First-principles data

Calculations on Mo2NbRu [No. 40] with HSE06 yield a ΔHf of -0.07 eV atom⁻¹.

Calculations on Al2GaP3 [No. 44] (uniaxial strain ε = -2% along [100]) with PBEsol yield a minimum optical phonon frequency ω_min at the Γ point (imaginary modes negative) of 110.5 cm⁻¹, an orientationally averaged electronic relative permittivity εr,∞ of 9.021, a direction-averaged lattice contribution to the thermal conductivity at 300 K of 39.34 W m⁻¹ K⁻¹, a direction-averaged lattice contribution to the thermal conductivity at 300 K with every element isotopically pure of 40.22 W m⁻¹ K⁻¹ and a polarization-averaged long-wavelength refractive index of 3.004.